Calculated properties

LDA gives tetragonal Pb₄GeCSn₂ (space group P-4m2) (SL with (m, n) = (3, 3)) a calculated energy band gap of 0.00 eV. PBEsol predicts that trigonal In₂Ga₂P₂BiSb (space group P3m1) (SL with (m, n) = (1, 1)) has a V/N of 27.6 Å³/atom. PBE gives hexagonal WS₂ (space group P6₃/mmc) a conduction-band effective mass of 0.50 m0. PBE+D3(BJ) gives a freestanding sheet of Bi₂Te₃ (bilayer, one layer rotated by 180°, Te over deeper-lying Te) (remark: doubtful) an electron affinity (EA) of 4.30 eV. MACE-MPA-0 (machine-learned potential) gives hexagonal MnSb (space group P6₃/mmc) a formation energy from the elements of -0.06 eV per atom. In experiments on it, the formation enthalpy is -27.2 kJ/mol (hexagonal, 298 K). LDA predicts that a sheet of WSe2 has an electron affinity (EA) of 3.76 eV. PET-MAD-S 1.6 (machine-learned potential) predicts that tetragonal In₄Al₂PNSb₄ (space group P-4m2) (SL with (m, n) = (1, 1)) has a θD^el of 243.8 K. LDA predicts that trigonal NbMoCr₂Al₂C₂ (space group P3m1) (SL with (m, n) = (2, 2)) has a formation energy from the elements of -0.28 eV per atom.